Computed values

Crystal	Case	Theory	Remark	Quadrupole coupling C_Q of ¹¹⁵In [MHz]	Field-gradient asymmetry η
amorphous InGaZnO4 generated with a cooling rate of 270 K/ps	In atom (bonded to 5 O; 3.85 Å from the defect) at interstitial H (charge -1; as H on metal; nearest metals Ga at 1.6 Å, Zn at 2.3 Å, Zn at 2.5 Å, In at 3.1 Å and Ga at 3.1 Å)	r2SCAN	such values missed their lab check, which had only other elements; a learned potential made the glass; usually not the lowest form at this charge	-280	0.83